DFT results

According to r²SCAN, an O atom (neighbours Zn at 2.03 Å (which has 4 O), In at 2.18 Å (5 O), In at 2.19 Å (5 O), In at 2.21 Å (5 O); 2.37 Å from the defect) at an O vacancy holding two H (charge +1; as two H on metals; the missing O was bonded to 3 In and 1 Zn; nearest metals In at 2.0 Å, Zn at 2.1 Å, In at 2.3 Å, In at 2.5 Å and Zn at 3.6 Å) in amorphous oxide with a metal composition of In:Ga:Zn = 2:1:2 (remark: a learned potential made the glass; the structure isn't a minimum in HSE06; this form is never the stable one in HSE06) has an isotropic hyperfine interaction constant of the ¹⁷O nucleus of -24.8 MHz, a ¹⁷O hyperfine principal value (smallest in magnitude) of -10.2 MHz, an intermediate-magnitude principal value of the ¹⁷O hyperfine tensor of -10.3 MHz and a principal ¹⁷O hyperfine coupling constant of largest magnitude of -53.9 MHz.
At the DFT-LDA level, wurtzite GaN with Zn on 16.7% of the cation sites and Si on 16.7% of the cation sites ((0001) film at 0% biaxial strain, one quasi-random Ga32Zn8Si8N48 cell, single domain) (remark: not checked against measurements) shows an elastic stiffness C$_{11}$ of 359 GPa, an elastic stiffness C$_{12}$ of 138 GPa, an elastic stiffness C$_{13}$ of 104 GPa, an elastic stiffness C$_{33}$ of 402 GPa and an elastic stiffness C$_{44}$ of 94 GPa.
At the r²SCAN level, a Zn atom (bonded to 4 O; 3.97 Å from the defect) at interstitial H (charge -1; as H on metal; nearest metals Zn at 1.6 Å, Zn at 1.7 Å, Ga at 2.3 Å, Zn at 2.8 Å and In at 3.1 Å) in amorphous In-Ga-Zn oxide (In:Ga:Zn = 1:3:6) (remark: such values missed their lab check; a learned potential made the glass; usually not the lowest form at this charge) shows a ⁶⁷Zn quadrupole coupling C_Q (eQV_zz/h) of -26.1 MHz and an electric field gradient asymmetry parameter of 0.64.
According to r2SCAN + Boltzmann transport, Al-terminated L12 Al3Sc(100) roughened by a half-monolayer strip of its own atoms between two straight steps (neighbouring steps ca. 12.3 Å apart, surface area 100 Å² per cell) (remark: this method missed its lab check on pure metals) has a fraction of drift momentum lost in surface scattering, 1 - p (0 if specular) of 0.542, a ⟨Δρ·d⟩ per surface, average over current directions, thick film of 14.53 μΩ cm nm, a thickness times the resistivity added by one surface of a thick film, for [010] current running along the steps of 8.54 μΩ cm nm and a thickness times the resistivity added by one surface of a thick film, for current crossing the steps along [001] of 20.56 μΩ cm nm.
According to PBEsol ΔSCF on HSE06 geometries, a Hf atom (bonded to 4 O at 1.94 to 2.11 Å; 2.0 Å from the defect's centre; 0.7 Å into the amorphous HfO2 from the interface) at an O vacancy (charge 0; 1.0 Å into the amorphous Al2O3 from the interface) in a stack of a-HfO$_{2}$-coated a-Al$_{2}$O$_{3}$ (remark: atoms' shifts narrowly missed their lab check; one small model of the interface; the frozen core made Hf's shifts 21% too large in test molecules) has a XPS binding-energy shift of Hf 4f from the same atom's defect-free value of -0.47 eV, a Hf 4f core-level shift in the initial-state approximation, with respect to the same atom in the absence of the defect of -0.16 eV and a Hf 4f ΔBE, final-state part (with defect minus without, same atom) of -0.31 eV.
At the PW6B95-D3(BJ)//ωB97X-D3(BJ) level, a ligand-exchange intermediate for TiF$_{4}$(g) + Al(CH$_{3}$)$_{2}$Cl(g) → TiClF$_{3}$(g) + Al(CH$_{3}$)$_{2}$F(g) (singlet, both breaking and forming bonds present) (remark: not checked against measurements) shows an enthalpy relative to the separated reactants at 298 K of -87.9 kJ mol⁻¹.
According to scalar-relativistic r2SCAN, an isolated Zr⁰–Sb⁰ atom pair (lowest-energy state found, zero impact parameter, as a function of c.m. collision energy) (remark: not checked against measurements) has a distance of closest approach r$_{0}$ at E = 300 eV of 0.951 Å, a distance of closest approach r$_{0}$ at E = 1000 eV of 0.701 Å and a distance of closest approach r$_{0}$ at E = 3000 eV of 0.4967 Å.
At the r2SCAN-D4/SMD//B3LYP-D4 level, hydrolytic Si–N scission by the acid H$_{3}$O⁺(aq) in a Si(NHSiH$_{3}$)(NH$_{2}$)$_{2}$-NHSiH$_{3}$ cluster representing silicon nitride (with 3 extra explicit water molecules and 1 M etchant, via an associative route) (remark: this method missed its lab check; the change with temperature is unreliable; probably overstates the barrier, as another protonated group would leave first; ωB97M-V's Si-N barriers are far below those from measured etch rates) shows a log₁₀(k$_{TST}$/s⁻¹) per bond (80 °C, [etchant] = 1 M) of 4.2 and a log₁₀(k$_{TST}$/s⁻¹) per bond (160 °C, [etchant] = 1 M) of 5.5.
At the PBEsol ΔSCF on r2SCAN+rVV10 geometries level, a Cl atom (bonded to Si; one of 2 alike) of intact adsorbed SiCl2 on β-Si$_{3}$N$_{4}$ (0001) facet functionalized with NH$_{2}$ at 6.0/nm² and NH at 6.0/nm² (surface coverage 0.67 nm⁻²) (remark: not checked against measurements; at best metastable, as a reacted form is lower) shows a Cl 2p3/2 core-level shift (CLS) from the line of Cl bound to Si in gas-phase SiCl$_{2}$ of -3.47 eV.
According to r2SCAN-D4/SMD//B3LYP-D4, the bond-breaking attack of aqueous HF$_{2}$⁻ on the Si–Cl bond of a Si(OSiH$_{3}$)$_{3}$-Cl cluster modeling a residual Cl impurity in SiO$_{2}$ (with 3 extra explicit water molecules and 1 M etchant, via an associative route) (remark: this method missed its lab check) has a reactant-complex free energy at 25 °C, referenced to the free reactants of 33.3 kJ mol⁻¹, a first transition-state free energy referenced to the reactants at infinite separation (silicon–fluorine bond formation, 25 °C) of 37.4 kJ mol⁻¹, a Gibbs free energy change for forming the intermediate adduct from the separated reactants at 25 °C of 9.1 kJ mol⁻¹, a ΔG of TS2 vs. separated reactants (Si–Cl cleavage, 25 °C) of 19.8 kJ mol⁻¹ and a ΔG$_{PC}$ relative to isolated reactants (T = 25 °C) of -45.8 kJ mol⁻¹.
According to r2SCAN+rVV10, wz-ZnO ((0001) layer, 0% biaxial strain, lowest polarization-inversion path found with no constraint on the path, 48 formula units) has a volume per cation at the transition state of 23.77 Å³, a c/a ratio at the transition state of 1.636 and a calculated E$_{gap}$ (at the transition state) of 1.21 eV.
According to scalar-relativistic ωB97M-V, an isolated V⁰–Ru⁰ atom pair (lowest-energy state found, zero impact parameter, as a function of c.m. collision energy) (remark: not checked against measurements) has a distance of closest approach r$_{0}$ at E = 1000 eV of 0.592 Å and a distance of closest approach r$_{0}$ at E = 3000 eV of 0.4087 Å.
According to optB88-vdW//rev-vdW-DF2, the reaction RhCp(CO)2(g) + 12 H2O(g) → Rh(s) + 7 CO2(g) + 29/2 H2(g) (remark: this method missed its lab check, putting depositions too far uphill) has a reaction energy without zero-point or thermal corrections of 3.13 eV, a Gibbs free energy change at 200 °C for gaseous reactants and products each at 1 bar of -3.39 eV, a Gibbs free energy change at 300 °C for gaseous reactants and products each at 1 bar of -4.23 eV and a Gibbs free energy change at 400 °C for gaseous reactants and products each at 1 bar of -5.11 eV.
At the ωB97X-D3(BJ) level, the reaction of SiH$_{4}$ with HCl to form SiH$_{3}$Cl and H$_{2}$ in the gas phase shows a newly formed Si–Cl bond distance in product 1 of 2.05 Å, a first-product Mayer bond order for the newly created Si–Cl bond of 1.13, a Hirshfeld charge of Si in the first product of 0.34 e, a new H-H bond length (product 2) of 0.76 Å and a second-product Mayer bond order for the new H-H bond of 1.00.
At the LAK on r2SCAN geometries level, an O atom (bonded to 2 In and 1 Ga; 3.41 Å from the defect) at an O vacancy holding one H (charge -1; as H on metal; the missing O was bonded to 1 In and 2 Ga; nearest metals In at 1.5 Å, Ga at 1.7 Å, Ga at 2.7 Å, Ga at 3.5 Å and In at 3.7 Å) in a-InGaO (In:Ga = 1:1) (remark: such values missed their lab check; a learned potential made the glass; metals trap two of the electrons, and in HSE06 such forms are almost never as stable as charge +1) shows a ¹⁷O QCC (C_Q) of 5.06 MHz.
At the r2SCAN-D4//ωB97X-D3(BJ) level, gaseous NBr2⁺ (singlet, cation of: nitrogen dibromide) shows a singlet–triplet splitting ΔE$_{ST}$ (triplet minus singlet, no ZPE) of 0.24 eV.
At the r2SCAN+rVV10 level, m-ZrO$_{2}$ (P21/c) (polar-phase (011) in-plane lattice, ε$_{∥}$ = -3%, this phase in its lowest-energy epitaxial orientation) shows an ECN of Zr of 6.5, a mean bond length of zirconium atoms of 2.138 Å, an ECN of O of 3.4 and a mean bond length of oxygen atoms of 2.141 Å.
According to PBEsol (partly with r2SCAN force constants) + T-matrix and Boltzmann transport, H incorporated on the N sublattice ($\mathrm{H_{N}}$) in GaN (gallium mononitride) (q = 0, H displaced into an interstitial–vacancy-like geometry, n$_{def}$ = 1 × 10²⁰ cm⁻³, isotropic average) (remark: the same calculation in r2SCAN missed its lab check; from a small supercell, whose images affect the defect strongly) has a reduction in lattice thermal conductivity at 300 K of 65 % and an extra thermal resistivity at T = 300 K of 8.2 m K/kW.
At the LAK on r2SCAN geometries level, an O atom (bonded to 4 In; 2.39 Å from the defect) at an O vacancy holding two H (charge 0; as two H on metals; the missing O was bonded to 1 In, 1 Ga and 1 Zn; nearest metals Zn at 1.5 Å, Ga at 2.0 Å, In at 2.2 Å, Ga at 2.8 Å and Zn at 3.7 Å) in amorphous oxide with a metal composition of In:Ga:Zn = 2:1:1 (remark: such values missed their lab check; a learned potential made the glass) shows a ¹⁷O QCC (C_Q) of 2.64 MHz.
According to transition-state theory on optB88-vdW//r2SCAN+rVV10 (no better than guessing on published processes), the initial uptake of (benzene)(1,3-cyclohexadiene)ruthenium after the inhibitor bis(dimethylamino)dimethylsilane (100 Pa; a full layer wherever it stays) on uncovered Ru(0001) compared with a SiOCH surrogate, methylated amorphous SiO$_{2}$ carrying 2.8 Si-bound CH$_{3}$ and 1.4 OH per nm² (precursor pressure of 10 Pa) (remark: r2SCAN+rVV10 missed its lab check on sticking probabilities; first steps on ideal surfaces, not a film's selectivity; one patch of a glass that a learned potential made; the slab may have a lower form; this approach missed its lab check on selectivity; uptake on Ru(0001) may be too high; uptake on SiOCH may be too low) has a log10 of the Ru(0001)/SiOCH uptake rate ratio at 150 °C of 13.7, a log10 of the Ru(0001)/SiOCH uptake rate ratio at 250 °C of 11.3 and a log10 of the Ru(0001)/SiOCH uptake rate ratio at 350 °C of 10.5.
At the r²SCAN level, Ni guest atoms at the symmetric (11$\bar{2}$2)[1$\bar{1}$00] tilt boundary of hcp Ru (dopant on Ru site, 1.06 dopant atoms/nm²) shows a d$_{min}$(Ni-Ru) of 2.50 Å, a Bader charge on the nickel solute of 0.00 e and an additional expansion perpendicular to the boundary plane vs. the clean boundary of -0.02 Å.
According to r2SCAN+rVV10, HfCl$_{4}$ on an a-Al$_{2}$O$_{3}$ slab with a surface density of 7.2 F per nm² (molecular adsorption, coverage 0.90 nm⁻²) (remark: one small patch, and a learned potential made the glass; the surface is metastable, as it has a lower form; at best metastable, as a reacted form is lower in r2SCAN+rVV10) has a net atoms-in-molecules (Bader) charge on the adsorbate of -0.03 e and an adsorbate-induced shift of the vacuum level of 0.56 eV.
At the transition-state theory on r2SCAN+rVV10 level, the reaction BuSH → SBu* + H* (by S-H scission, opening one of the surface's Si-O bonds; BuSH = butanethiol) on SiO$_{2}$(101) in the α-cristobalite phase functionalized with Si-H groups at 4.9 nm⁻² (10 Pa gas pressure, 1.63 nm² cell) (remark: this method missed its lab check on sticking probabilities; the product can fall back, so it assumes a further step that takes 1 s; with estimated vibrations) shows a log10 of the site-normalised net rate (s⁻¹) at 150 °C, parallel reactions not considered of -25.7, a log10 of the site-normalised net rate (s⁻¹) at 250 °C, parallel reactions not considered of -23.5, a log10 of the site-normalised net rate (s⁻¹) at 350 °C, parallel reactions not considered of -21.9 and a log10 of the site-normalised net rate (s⁻¹) at 450 °C, parallel reactions not considered of -20.8.
According to r2SCAN + T-matrix, Pd on C's site in C in Fd-3m (charge +1, 1 unpaired electron) (remark: not checked against measurements; leaves out scattering by the defect's spin or reorientation; rough, as its spin state depends on the k-points) has a resonance frequency for phonon scattering of 4.5 THz.